At the r2SCAN+U level, Ni₂O₇SrTi₂ in Fmm2 shows a Pugh's ductility index (B/G) of 2.08, a P-wave velocity V_P of 6.73 km/s, a transverse wave speed c_T of 3.64 km/s, an average speed of sound of 4.07 km/s, a Debye temperature (Θ_D) of 544 K and a minimum lattice thermal conductivity of 1.6 W m⁻¹ K⁻¹.
At the r²SCAN level, In₃NiRh₂Sc₃ in P6̄2m shows a reflectance trough wavelength of 670 nm and a reflectivity at the bottom of the spectral dip of 47 %.
According to r²SCAN, Ca2Cu2Zn3 in C2/m has a principal component of the electric field gradient at the calcium site of -2.43 ×10²¹ V/m², a η_Q(Ca) of 0.74, a size of the Ca NMR quadrupolar coupling C_Q of 2.40 MHz, a Ca NQR frequency ν_NQR (highest line) of 0.483 MHz, a principal component of the electric field gradient at the copper site of 4.97 ×10²¹ V/m² and a η_Q(Cu) of 0.26.
According to r²SCAN, Ni₃Pt₂Zn₄ in C2/m has a Ni 3d PDOS per atom integrated over occupied states of 9.0, a centroid of the occupied Ni 3d PDOS (E_F = 0) of -1.52 eV, a Pt 5d PDOS per atom integrated over occupied states of 9.3, a centroid of the occupied Pt 5d PDOS (E_F = 0) of -3.69 eV, a Zn 3d PDOS per atom integrated over occupied states of 10 and a centroid of the occupied Zn 3d PDOS (E_F = 0) of -7.51 eV.
According to r2SCAN+U, Ba4Mn3TiO12 in R-3m has an energy above the hull (EAH) of 0.0 meV per atom and a mass density of 6.15 g/cm³.
At the r²SCAN level, AlGePt₆ in I4̄2m shows a lightness in the CIE L*a*b* color space of 81, a CIE 1976 a* coordinate of 0.00, a color parameter b* of -1 and a chroma in the CIE L*a*b* colour space of 1.
At the r²SCAN level, Ba₂Ca₃Sr₃ in Pmmm shows an elastic modulus c11 of 15.0 GPa, an elastic modulus c12 of 11.0 GPa, an elastic modulus c13 of 11.5 GPa, an elastic modulus c22 of 14.8 GPa, an elastic modulus c23 of 11.2 GPa and an elastic modulus c33 of 15.3 GPa.
At the r²SCAN level, GeLi₄ in P2₁3 shows a Ge 4s PDOS per atom integrated over occupied states of 1.6, a band center ε_4s − E_VBM of occupied Ge states of -7.74 eV, a Ge 4p PDOS per atom integrated over occupied states of 4.2 and a band center ε_4p − E_VBM of occupied Ge states of -1.38 eV.
At the r²SCAN level, Sr3Ni4Sn4 in Immm shows a shortest Ni–Sn bond length of 2.52 Å and a shortest Sr–Ni bond length of 3.29 Å.
At the r²SCAN level, Cu₇Ge₃ in C2/m shows an abs. cross section per particle volume (small sphere in water, 400–700 nm) of 17 μm²/μm³ and an abs. cross section per particle volume (small sphere in water, 700–1350 nm) of 2.4 μm²/μm³.
According to r²SCAN, Cu₅Hf₂Zn₅ in Pmmm has a DOS(E_F) of 0.30 per eV per atom.
At the r²SCAN level, Ti2RuAl in P4/mmm shows a titanium 3d density of states at the Fermi energy per eV per titanium atom of 1.03, a ruthenium 4d density of states at the Fermi energy per eV per ruthenium atom of 0.42 and an aluminum 3p density of states at the Fermi energy per eV per aluminum atom of 0.055.
At the r²SCAN level, C₃PZr₄ in R3̄m shows an elastic modulus c11 of 386 GPa, an elastic modulus c12 of 104 GPa, an elastic modulus c13 of 112 GPa, an elastic modulus c33 of 376 GPa, an elastic modulus c44 of 159 GPa and an elastic modulus c14 of -14.9 GPa.
According to HSE06, K₂NaP in P6₃/mmc has a computed energy gap of 1.03 eV.
According to r2SCAN+rVV10, Bi4InSe7 in P-3m1 has a bismuth 6s density of states at the Fermi energy per eV per bismuth atom of 0.038, a bismuth 6p density of states at the Fermi energy per eV per bismuth atom of 0.35, an indium 5s density of states at the Fermi energy per eV per indium atom of 2.21, an indium 5p density of states at the Fermi energy per eV per indium atom of 0.011 and a selenium 4p density of states at the Fermi energy per eV per selenium atom of 0.48.
According to r²SCAN, Ag3Sn in Cmcm has a first-neighbor distance r(Ag–Ag) of 2.94 Å and a shortest Ag–Sn bond length of 2.97 Å.